{"formula": "ScIrCoGa (1 1 0)", "sg": "F-43m, #216", "case": "thickness t = 10.7 Å", "xc": "BEEF-vdW", "DOS within ~0.2 eV of EF [states/eV per atom]": 0.532, "maximum site-projected spin moment [Bohr magnetons]": 0.513}
{"formula": "BaIn (0 0 1)", "sg": "Cmcm, #63", "case": "thickness t = 11.0 Å", "xc": "HSE06 hybrid DFT", "DOS within ~0.2 eV of EF [states/eV per atom]": 0.767}
{"formula": "Mn2Fe3Al4", "sg": "P-3m1", "case": "(10-10) surface, 3.5 Å film", "xc": "r2SCAN meta-GGA", "DOS within ~0.2 eV of EF [states/eV per atom]": 0.552, "spin polarization ratio near the Fermi energy [%]": -8.83, "maximum site-projected spin moment [Bohr magnetons]": 3.760}
{"formula": "WCr", "case": "(001) film, about 12 Å thick, with Ta for the outermost W", "xc": "DFT-LDA", "DOS within ~0.2 eV of EF [states/eV per atom]": 1.224}
{"formula": "Cs2TlMnCl6", "case": "(110) film, about 8 Å thick (on the ordered crystal's own axes), with Br for the outermost Cl", "xc": "DFT (PBEsol)", "DOS within ~0.2 eV of EF [states/eV per atom]": 0.334, "spin polarization ratio near the Fermi energy [%]": 100, "maximum site-projected spin moment [Bohr magnetons]": 3.636}
{"formula": "Fe3Co4", "case": "(001) film, about 10 Å thick ({100} on the underlying cubic axes), with Ni for the outermost Co", "xc": "HSE06 hybrid DFT", "remark": "doubtful: the cells may be in different spin or electronic states, so their differences needn't come from the stated change", "DOS within ~0.2 eV of EF [states/eV per atom]": 0.210, "spin polarization ratio near the Fermi energy [%]": 16.74, "maximum site-projected spin moment [Bohr magnetons]": 3.386}
{"formula": "WCoPt2", "sg": "I4/mmm, #139", "xc": "BEEF-vdW", "DOS within ~0.2 eV of EF [states/eV per atom]": 1.238, "mean carrier speed at the Fermi energy [10⁵ m/s]": 2.376, "spin polarization ratio near the Fermi energy [%]": -47.61, "maximum site-projected spin moment [Bohr magnetons]": 0.848}
{"formula": "Fe4Pt3Pd2 (0 0 1)", "sg": "C2/m, #12", "case": "thickness t = 15.3 Å", "xc": "DFT (PBEsol)", "DOS within ~0.2 eV of EF [states/eV per atom]": 0.863, "spin polarization ratio near the Fermi energy [%]": -58.06, "maximum site-projected spin moment [Bohr magnetons]": 3.175}